When Vac_S× (next to 1 Si and 2 Sn) in SnSiS₂Se₂ (space group No. 6) (simulation box of 24 atoms) is calculated with PBE+D3(BJ), the avg. 1NN radial relaxation around the defect (+ outward, − inward) is 0.041 angstrom and the largest displacement magnitude among host-lattice atoms is 0.709 angstrom.
We ran r2SCAN+D3(BJ) on Vac_Sb× (site 3 of 3) in Bi₃Sb₃Se₄S₂ (space group No. 156) (simulation box of 36 atoms) and found that its avg. 1NN radial relaxation around the defect (+ outward, − inward) is 0.050 angstrom and its largest displacement magnitude among host-lattice atoms is 0.472 angstrom.
When a neutral Mg vacancy in MgCoO2 (space group Pc) (32-atom cell) is calculated with DFT-PBEsol, the avg. 1NN radial relaxation around the defect (+ outward, − inward) is 0.237 angstrom and the largest displacement magnitude among host-lattice atoms is 0.436 angstrom.
When a neutral Ti-on-Ta antisite in TiTaC2 (space group R-3m) (28-atom cell) is calculated with DFT-PBEsol, the avg. 1NN radial relaxation around the defect (+ outward, − inward) is -0.017 angstrom and the largest displacement magnitude among host-lattice atoms is 0.017 angstrom.
When a neutral Cr vacancy in C15 NbCr2 (space group Fd-3m) (24-atom cell) is calculated with DFT-PBEsol, the avg. 1NN radial relaxation around the defect (+ outward, − inward) is -0.074 angstrom and the largest displacement magnitude among host-lattice atoms is 0.074 angstrom.
We ran DFT-PBE on a neutral Ge vacancy (site 2 of 3) in Ge3Si2C3 (space group P3m1) (32-atom cell) and found that its avg. 1NN radial relaxation around the defect (+ outward, − inward) is -0.397 angstrom and its largest displacement magnitude among host-lattice atoms is 0.474 angstrom.
We ran rev-vdW-DF2 on a neutral Te vacancy (3-fold site) in GeSb2Se2Te2 (space group R3m) (28-atom cell) and found that its avg. 1NN radial relaxation around the defect (+ outward, − inward) is 0.203 angstrom and its largest displacement magnitude among host-lattice atoms is 0.297 angstrom.
We ran DFT (LDA) on Ge_Si× in GeSiS₂Se₂ (space group No. 5) (simulation box of 30 atoms) and found that its avg. 1NN radial relaxation around the defect (+ outward, − inward) is 0.089 angstrom and its largest displacement magnitude among host-lattice atoms is 0.096 angstrom.
We ran PBE+D3(BJ) on Vac_Te× in Ga₄TeSe₃ (space group No. 156) (simulation box of 32 atoms) and found that its avg. 1NN radial relaxation around the defect (+ outward, − inward) is -0.314 angstrom and its largest displacement magnitude among host-lattice atoms is 0.335 angstrom.
We ran DFT-PBE on a neutral O vacancy (site 2 of 2) in LaAlO3 (space group I4/mcm) (40-atom cell) and found that its avg. 1NN radial relaxation around the defect (+ outward, − inward) is 0.001 angstrom and its largest displacement magnitude among host-lattice atoms is 0.029 angstrom.
We ran DFT-PBE on Vac_Ni× in FeNi₄ (space group No. 87) (simulation box of 30 atoms) and found that its avg. 1NN radial relaxation around the defect (+ outward, − inward) is -0.027 angstrom and its largest displacement magnitude among host-lattice atoms is 0.074 angstrom.
We ran DFT (r2SCAN) on Vac_Se× in CdHgSeTe (space group No. 25) (simulation box of 32 atoms) and found that its avg. 1NN radial relaxation around the defect (+ outward, − inward) is -0.074 angstrom and its largest displacement magnitude among host-lattice atoms is 0.895 angstrom.
When Vac_S× (site 1 of 6) in CdZn₅S₆ (space group No. 156) (simulation box of 36 atoms) is calculated with DFT-PBEsol, the avg. 1NN radial relaxation around the defect (+ outward, − inward) is -0.254 angstrom and the largest displacement magnitude among host-lattice atoms is 0.564 angstrom.
When In_Sc× in ScInGa₂O₆ (space group No. 146) (simulation box of 40 atoms) is calculated with DFT-PBEsol, the avg. 1NN radial relaxation around the defect (+ outward, − inward) is 0.043 angstrom and the largest displacement magnitude among host-lattice atoms is 0.056 angstrom.
We ran DFT-PBE on a neutral In vacancy (site 2 of 2) in In2GaAlO6 (space group R3) (40-atom cell) and found that its avg. 1NN radial relaxation around the defect (+ outward, − inward) is 0.147 angstrom and its largest displacement magnitude among host-lattice atoms is 0.213 angstrom.
We ran DFT-PBEsol on a neutral W vacancy in hexagonal WO3 (space group P6/mmm) (24-atom cell) and found that its avg. 1NN radial relaxation around the defect (+ outward, − inward) is -0.209 angstrom and its largest displacement magnitude among host-lattice atoms is 0.668 angstrom.
When a neutral Au vacancy in B2 AuZn (space group Pm-3m) (32-atom cell) is calculated with DFT (r2SCAN), the avg. 1NN radial relaxation around the defect (+ outward, − inward) is -0.078 angstrom and the largest displacement magnitude among host-lattice atoms is 0.078 angstrom.
When a neutral Ge vacancy in diamond-cubic Ge (space group Fd-3m) (32-atom cell) is calculated with DFT-PBE, the avg. 1NN radial relaxation around the defect (+ outward, − inward) is -0.208 angstrom and the largest displacement magnitude among host-lattice atoms is 0.208 angstrom.
We ran DFT-PBEsol on Vac_Si× (6-fold site) in GeSi₅N₈ (space group No. 166) (simulation box of 28 atoms) and found that its avg. 1NN radial relaxation around the defect (+ outward, − inward) is 0.146 angstrom and its largest displacement magnitude among host-lattice atoms is 0.258 angstrom.
We ran DFT-PBEsol on a neutral Ga vacancy in Cu2GaInO4 (space group P-3m1) (32-atom cell) and found that its avg. 1NN radial relaxation around the defect (+ outward, − inward) is 0.199 angstrom and its largest displacement magnitude among host-lattice atoms is 0.231 angstrom.
We ran DFT-PBEsol on Ti_Nb× in TiNbCN (space group No. 123) (simulation box of 32 atoms) and found that its avg. 1NN radial relaxation around the defect (+ outward, − inward) is -0.028 angstrom and its largest displacement magnitude among host-lattice atoms is 0.030 angstrom.
We ran DFT-PBE on Vac_H× in diaspore-type ScHO₂ (simulation box of 32 atoms) and found that its avg. 1NN radial relaxation around the defect (+ outward, − inward) is 0.074 angstrom and its largest displacement magnitude among host-lattice atoms is 0.092 angstrom.
When S_Se× (site 5 of 7) in W₂Mo₂SSe₇ (space group No. 8) (simulation box of 24 atoms) is calculated with PBE+D3(BJ), the avg. 1NN radial relaxation around the defect (+ outward, − inward) is -0.024 angstrom and the largest displacement magnitude among host-lattice atoms is 0.024 angstrom.
When Vac_W× in C15 ZrW₂ (simulation box of 24 atoms) is calculated with DFT (r2SCAN), the avg. 1NN radial relaxation around the defect (+ outward, − inward) is -0.065 angstrom and the largest displacement magnitude among host-lattice atoms is 0.075 angstrom.